Calculated properties

beta-gallia, vacancy-calcium pair (Va_Ga–Ca_Ga), Ga sites: CN = 4 to O, d_avg = 1.84 Å, and CN = 6 to O, d_avg = 2.00 Å, M = 1 μB (q = -1), 0 μB (q = -2) by DFT-r2SCAN (remark: one charge is never the lowest (negative U); this method missed its lab check) => (−2/−1) double acceptor level above the valence band 1.54 eV, (−2/−1) double acceptor level below the conduction band 1.48 eV
alpha-aluminium oxide (R-3c), native aluminum interstitial (Al_i), total magnetic moment 1 μB for q = +2 and 0 μB for q = +1 by HISS (remark: one charge is never the lowest (negative U); this method missed its lab check) => (+1/+2) double donor level above the valence band 6.93 eV, (+1/+2) double donor level below the conduction band 2.52 eV
cubic InAl3As4 (P-43m), arsenic-site germanium (Ge_As), ordered phase of the alloy by DFT-HSE06 (remark: not checked against measurements) => (−1/0) acceptor level above the valence band 0.43 eV, (−1/0) acceptor level below the conduction band 1.72 eV
orthorhombic Si2CN4 (silicon carbodiimide nitride) (Aea2), carbon-site zinc (Zn_C) by DFT-HSE06 (remark: the host's gap may be too narrow) => (−2/−1) double acceptor level above the valence band 2.96 eV, (−2/−1) double acceptor level below the conduction band 2.82 eV
tetragonal MgZnSe2 (P-4m2), interstitial chlorine atom (Cl_i), ordered phase of the alloy by r2SCAN+rVV10 with HSE06 band edges + a polaron self-interaction correction (remark: a lower state may be missing; a charge may not be stable; the host's gap may be too narrow) => (−1/0) acceptor level above the valence band 1.58 eV, (−1/0) acceptor level below the conduction band 1.37 eV
zinc-blende GaP (F-43m), Os on Ga's site, net spin 1 μB at charge 0 and 2 μB at charge -1 by DFT-r2SCAN (remark: the spin is unsure; this method missed its lab check) => (−1/0) acceptor level above the valence band 1.29 eV, (−1/0) acceptor level below the conduction band 0.56 eV
tetragonal Al2SbAs (P-4m2), antimony-site tin (Sn_Sb), ordered phase of the alloy by G0W0@r2SCAN + r2SCAN+rVV10 relaxation energies (remark: spin-orbit coupling matters here, and is left out; not converged with the cell's size; not checked against measurements) => (−1/0) acceptor level above the valence band 0.65 eV
BN (F-43m), interstitial H, net spin 1 μB at charge 0 and 0 μB at charge -1, in a metastable form at charge 0 by DD-r2SCAN => (−1/0) acceptor level above the valence band 4.20 eV, (−1/0) acceptor level below the conduction band 2.48 eV
alpha-quartz silicon dioxide, zirconium-boron pair (Zr_Si–B_Si), lowest-energy structure taken separately for each charge by DFT-HSE06 (remark: not checked against measurements) => (−1/0) acceptor level above the valence band 2.04 eV, pressure dependence of the (0/-1) level above EV, d(ET − EV)/dP 10 meV/GPa, pressure derivative of the (0/-1) level depth below the conduction-band minimum 95 meV/GPa
substitutional titanium on the molybdenum sublattice of a suspended 2H-MoS2 monolayer at 2% compressive biaxial strain by DFT-HSE06 (remark: such values missed their lab check) => (−2/−1) double acceptor level above the valence band 1.82 eV, (−2/−1) double acceptor level below the conduction band 0.68 eV, (-1/-2) charge transition level relative to the vacuum level -4.46 eV
an extra Co atom in amorphous MgSiO3, mean over cells' lowest sites by HSE06 on r2SCAN geometries (remark: not checked against measurements; a learned potential made the glass) => (+2/+3) triple donor level above the valence band 0.24 eV, (+1/+2) double donor level above the valence band 3.12 eV, (−1/+1) transition level above the valence band 4.45 eV
GaN (gallium(III) nitride), zinc-cadmium pair (Zn_Ga–Cd_Ga), total magnetic moment 2 μB for q = 0 and 1 μB for q = -1 by DFT-r2SCAN (remark: depends on the cell's size; this method missed its lab check) => (−1/0) acceptor level above the valence band 0.21 eV, (−1/0) acceptor level below the conduction band 2.16 eV
interstitial yttrium impurity in amorphous hydrogenated carbon (a-C:H, 36% H), cell average, taking the minimum-energy configuration from each cell by HSE06 on r2SCAN geometries (remark: not checked against measurements; the glass is a bond-switching model; charge or spin leaves the guest in some cells; inside a band) => (+1/+2) double donor level above the valence band -0.40 eV
rhombohedral yttrium oxide fluoride (R-3m), yttrium-site barium (Ba_Y) by DFT-HSE06 (remark: the host's gap may be too narrow; not checked against measurements) => (+2/+3) triple donor level above the valence band 0.32 eV, (+2/+3) triple donor level below the conduction band 6.32 eV, (+1/+2) double donor level above the valence band 0.70 eV, (+1/+2) double donor level below the conduction band 5.94 eV, (−1/+1) transition level above the valence band 1.43 eV, (−1/+1) transition level below the conduction band 5.21 eV
antiferrodistortive strontium titanium oxide, titanium-site molybdenum (Mo_Ti), total magnetic moment 0 μB for q = +2 and 1 μB for q = +1 by DFT-r2SCAN (remark: depends on the cell's size; may include a distortion of the host itself; this method missed its lab check) => (+1/+2) double donor level above the valence band 2.02 eV, (+1/+2) double donor level below the conduction band 0.28 eV
free-standing 2H-WS2 monolayer with an adsorbed Zn atom by r2SCAN+rVV10 (remark: such values missed their lab check) => (0/+1) donor level above the valence band 0.08 eV, (0/+1) donor level below the conduction band 1.89 eV, (+1/0) charge transition level relative to the vacuum level -5.87 eV
an extra Ti atom in amorphous Si4O5N2, mean over cells' lowest sites by r2SCAN+rVV10 on r2SCAN geometries (remark: not checked against measurements; a learned potential made the glass) => (0/+1) donor level above the valence band 2.01 eV
Al7BN8 (Cm), Au on B's site, an ordered alloy by r2SCAN with HSE06 band edges (remark: spin-orbit coupling matters here, and is left out; less sure for a partly filled d or f shell; the host's gap may be too narrow) => (−2/−1) double acceptor level above the valence band 2.54 eV, (−2/−1) double acceptor level below the conduction band 2.54 eV
orthorhombic Si2N2O (disilicon dinitride oxide) (Cmc21), silicon-site copper (Cu_Si), total magnetic moment 2 μB for q = -1 and 1 μB for q = -2 by HISS (remark: this method missed its lab check) => (−2/−1) double acceptor level above the valence band 2.82 eV, (−2/−1) double acceptor level below the conduction band 4.61 eV
CdTe (cadmium(II) telluride), cadmium-site antimony (Sb_Cd) by r2SCAN+rVV10 with HSE06 band edges (remark: a charge may not be stable; spin-orbit coupling matters here, and is left out) => (+1/+2) double donor level above the valence band 0.04 eV, (+1/+2) double donor level below the conduction band 1.54 eV
alpha-quartz germanium oxide (P3121), oxygen-site nitrogen (N_O), total magnetic moment 1 μB for q = 0 and 0 μB for q = -1 by DFT-r2SCAN (remark: this method missed its lab check) => (−1/0) acceptor level above the valence band 2.62 eV, (−1/0) acceptor level below the conduction band 1.59 eV
Si on Se's site in free-standing monolayer 1T-ZrSe2 by rev-vdW-DF2 (remark: depends on the cell's size; such values missed their lab check) => (0/+1) donor level above the valence band 0.34 eV, (0/+1) donor level below the conduction band 0.11 eV, (+1/0) charge transition level relative to the vacuum level -5.42 eV
Si (elemental silicon), tellurium-tin pair (Te_Si–Sn_Si), total magnetic moment 1 μB for q = +1 and 0 μB for q = 0 by HISS (remark: depends on the cell's size; this method missed its lab check) => (0/+1) donor level above the valence band 1.32 eV, (0/+1) donor level below the conduction band 0.10 eV
vacancy of Sn beside an adatom of H in free-standing monolayer 1T-SnS2 by dielectric-dependent range-separated hybrid r2SCAN (remark: a charge is only barely stable; such values missed their lab check) => (−2/−1) double acceptor level above the valence band 3.56 eV, (−2/−1) double acceptor level below the conduction band 0.02 eV, (-1/-2) charge transition level relative to the vacuum level -4.46 eV